{"compound": "tetragonal RuFe₂AlC", "space_group": "P4/mmm", "method": "PBEsol", "density [g/cm³]": 7.514, "mean distance to the nearest neighbour [Å]": 2.047, "lattice constant a [Å]": 3.734, "lattice constant c [Å]": 3.990, "mean distance from the Fe site to its 2 nearest neighbours [Å]": 1.867}
{"compound": "cubic In₃S₄", "space_group": "Fd-3m", "system": "+0.5% uniaxial deformation along [001]", "method": "r²SCAN", "density [g/cm³]": 4.647, "mean distance to the nearest neighbour [Å]": 2.588, "shortest distance from In to its first shell of neighbours [Å]": 2.555, "longest distance from In to its first shell of neighbours [Å]": 2.679, "mean transverse strain [%]": -0.210}
{"compound": "cubic LaRu₄Sb₁₂", "space_group": "Im-3", "system": "+1.5% uniaxial deformation along [001]", "method": "r²SCAN", "density [g/cm³]": 8.107, "mean distance to the nearest neighbour [Å]": 2.683, "shortest distance from La to its first shell of neighbours [Å]": 3.498, "longest distance from La to its first shell of neighbours [Å]": 3.561, "mean transverse strain [%]": -0.287}
{"compound": "triclinic Li₂C₂N₂SeS", "space_group": "P1", "system": "ordered P1 structure with 56% unlike-atom pairs", "method": "HSE06", "density [g/cm³]": 1.654, "mean distance to the nearest neighbour [Å]": 1.494, "lattice constant a [Å]": 7.407, "lattice constant b [Å]": 8.587, "lattice constant c [Å]": 8.659}
{"compound": "trigonal ordered MgS₀.₅Se₀.₅", "space_group": "P3m1", "method": "r²SCAN", "density [g/cm³]": 2.724, "mean distance to the nearest neighbour [Å]": 2.480, "lattice constant a [Å]": 4.117, "lattice constant c [Å]": 6.631, "mean distance from the Mg site to its 4 nearest neighbours [Å]": 2.511}
{"compound": "Sr2ScAuS6", "space_group": "Fm-3m", "method": "r²SCAN", "density [g/cm³]": 4.359, "mean distance to the nearest neighbour [Å]": 2.612, "lattice constant a [Å]": 9.756, "mean distance from the Sr site to its 12 nearest neighbours [Å]": 3.450}
{"compound": "trigonal Au₃Ag₄Cu₂Bi₃", "space_group": "P3m1", "method": "r²SCAN", "density [g/cm³]": 11.84, "mean distance to the nearest neighbour [Å]": 2.764, "lattice constant a [Å]": 3.369, "lattice constant c [Å]": 25.34, "mean distance from the Bi site to its 12 nearest neighbours [Å]": 3.198}
{"compound": "monoclinic Ca₅CrSe₆", "space_group": "C2/m", "method": "HSE06", "density [g/cm³]": 3.996, "mean distance to the nearest neighbour [Å]": 2.842, "lattice constant a [Å]": 7.139, "lattice constant b [Å]": 12.50, "lattice constant c [Å]": 7.137, "β of the conventional cell [°]": 108.6}
{"compound": "hcp Al", "space_group": "P6₃/mmc", "system": "P = 5 GPa", "method": "r²SCAN", "density [g/cm³]": 2.952, "mean distance to the nearest neighbour [Å]": 2.774, "shortest distance from Al to another atom [Å]": 2.774, "experiment": "Al (fcc, Fm-3m) at ambient pressure: density = 2.69 g/cm³ (293 K)"}
{"compound": "InSbSeTe2", "space_group": "C2", "method": "PBEsol", "density [g/cm³]": 6.218, "mean distance to the nearest neighbour [Å]": 2.752, "lattice constant a [Å]": 11.28, "lattice constant b [Å]": 7.270, "lattice constant c [Å]": 7.436, "β of the conventional cell [°]": 91.11}
{"compound": "hexagonal Sn₄AlC₂Se", "space_group": "P-6m2", "method": "r²SCAN", "density [g/cm³]": 6.699, "mean distance to the nearest neighbour [Å]": 2.565, "lattice constant a [Å]": 3.567, "lattice constant c [Å]": 13.61, "mean distance from the Sn site to its 3 nearest neighbours [Å]": 2.452}
{"compound": "tetragonal Cu₄Ag", "space_group": "I4/m", "method": "r²SCAN", "density [g/cm³]": 9.477, "mean distance to the nearest neighbour [Å]": 2.550, "lattice constant a [Å]": 5.880, "lattice constant c [Å]": 3.669, "mean distance from the Cu site to its 12 nearest neighbours [Å]": 2.614}
{"compound": "rhombohedral Ga₂AlB₂P₅", "space_group": "R3m", "method": "r²SCAN", "density [g/cm³]": 3.394, "mean distance to the nearest neighbour [Å]": 2.137, "lattice constant a [Å]": 3.604, "lattice constant c [Å]": 89.48, "mean distance from the P site to its first shell of neighbours [Å]": 2.212}
{"compound": "cubic ZrCu₄Ga", "space_group": "F-43m", "method": "r²SCAN", "density [g/cm³]": 8.363, "mean distance to the nearest neighbour [Å]": 2.582, "lattice constant a [Å]": 6.908, "mean distance from the Ga site to its 16 nearest neighbours [Å]": 2.896}
{"compound": "orthorhombic ordered Cd₀.₅Mg₀.₅Se", "space_group": "Cmc2₁", "method": "HSE06", "density [g/cm³]": 4.748, "mean distance to the nearest neighbour [Å]": 2.582, "lattice constant a [Å]": 3.964, "lattice constant b [Å]": 16.09, "lattice constant c [Å]": 6.462}
{"compound": "orthorhombic PdCu₄Mg₃Zn", "space_group": "Fmm2", "method": "r²SCAN", "density [g/cm³]": 6.438, "mean distance to the nearest neighbour [Å]": 2.603, "lattice constant a [Å]": 3.717, "lattice constant b [Å]": 11.82, "lattice constant c [Å]": 11.72, "mean distance from the Pd site to its 12 nearest neighbours [Å]": 2.762}